DFT results

* La₃FeO₆ (space group Cmc2₁): r2SCAN meta-GGA maximum longitudinal piezoelectric strain coefficient 1.5 pC/N, highest longitudinal piezoelectric stress constant 0.12 C/m2, max. clamped-film piezoelectric constant e31,f 0.33 C/m2, piezoelectric d coefficient for hydrostatic loading 1.73 pC/N, lowest principal piezoelectric d coefficient (E ∥ polar axis) -0.8 pC/N, maximum shear piezoelectric coefficient 3.8 pC/N
* Ba₃RuO₇ (space group P4/mbm): r2SCAN meta-GGA shear modulus of elasticity 33 GPa, elastic modulus (E) 87 GPa
* Cu₇Ge (space group Fm3̄m): r2SCAN, for the best-conducting or the mean polarisation first plasmon energy E_p (best-conducting or mean polarisation) 12.12 eV
* BaH₂ (barium dihydride) (space group Pnma): optB86b-vdW volumetric mass density 4.28 g/cm³, E_hull (compound itself excluded from the hull) -233 meV/atom; vs expt.: density = 4.21 g/cm³ (C29)